Calculations on an O atom (bonded to 2 In, 1 Ga and 1 Zn at 1.85 to 2.47 Å) in low-density amorphous InGaZnO4 (5.53 g/cm³) (undefected host, quenched structure no. 3) with r2SCAN with semicore states (remark: such values missed their lab check; a learned potential made the glass) yield a quadrupole coupling C_Q of ¹⁷O of 5.05 MHz.